Calculated properties

Crystal & System & Theory & Remark & Average distance from Hf to its nearest neighbors [Å] & Displacement of the Hf atom from its ideal lattice site [Å] & M$_{tot}$ per dopant [μB] & Mean nearest-neighbour distance at the substitution site in the pristine host [Å] \\
\hline
GaAs:Hf (F-43m, N_Hf = 3.4×10²⁰ cm⁻³, 1.56% of Ga sites) & r2SCAN cell size and shape kept as before doping, periodically spaced neutral dopants, local point group -43m & DFT (r2SCAN) & not checked against measurements & 2.564 & 0.00 & 0.87 & 2.454 \\